Computed values

Crystal	Case	Method	Remark	Result
SiO2(101) surface (α-cristobalite) bearing 4.9 OH/nm² as single silanols	reaction O-Hf(NEt2)3* + H → O-Hf(NEt2)2* + HNEt2 (ligand's removal by a hydrogen atom; following O-H* + Hf(NEt2)4 → O-Hf(NEt2)3* + HNEt2; the grafted Hf is bonded to one O and one OH of the surface), A = 1.63 nm² per surface cell	rev-vdW-DF2//r2SCAN+rVV10	not checked against measurements; the surface has already gained unpaired spins	adsorption energy before reaction (negative if bound) -0.59 eV
Ge(100)-(2×1) with H-Ge-Ge-H surface dimers	reaction Ge-H* + BCl3 → Ge-Cl* + BHCl2 (ligand's swap with surface hydrogen), A = 1.28 nm² per surface cell	ωB97M-V//r2SCAN+rVV10	not checked against measurements	adsorption energy before reaction (negative if bound) -0.24 eV; E_rxn (separated products vs. separated reactants) -0.09 eV; energy of the adsorbed products relative to the separated reactants, before desorption -0.45 eV; desorption energy of the gas-phase product 0.36 eV
β-Si3N4(0001) with a mixed termination of 6.0 NH2 nm⁻² and 6.0 NH nm⁻²	etch step (*N)2(*NH)Si(SH) + HCl(g) → (*N)2(*NH)SiCl + H2S(g) (HCl replacing SH), simulation cell of 1.50 nm²	RPBE//r2SCAN+rVV10	not checked against measurements; a proton is already shared or passed in the adsorbed state	reactant adsorption energy (negative if bound) -0.40 eV
GaAs(110) surface without adsorbates	reaction Ga(CH3)3(g) → Ga(CH3)2* + CH3* (dissociative adsorption; Ga(CH3)2 goes to the Sb atom and CH3 to the Ga atom) at two bonded surface atoms (bare Ga and bare Sb), A = 1.35 nm² per surface cell	RPBE//r2SCAN+rVV10	not checked against measurements	adsorption energy before reaction (negative if bound) 0.29 eV; reaction energy ΔE, separated reactants → product 0.07 eV